{"formula": "Zn2Sn2As3N", "sg": "C2", "xc": "r2SCAN + SOC", "remark": "The undoped crystal's own electrons and holes change the coefficient by 10 μV/K or more up to 10¹⁹ per cm³ at 300 K, up to 10²⁰ at 600 K and up to 10²⁰ at 900 K, and the second set's often at heavier doping and lower temperature too. Those values, of which some even have their sign reversed, hang on the gap, and on giving electrons and holes the same relaxation time. r2SCAN usually makes a gap too narrow. HSE06 gives these bands a gap of 0.27 eV", "intrinsic S at 300 K [uV/K]": -51, "intrinsic S at 600 K [uV/K]": -44, "intrinsic S at 900 K [uV/K]": -49}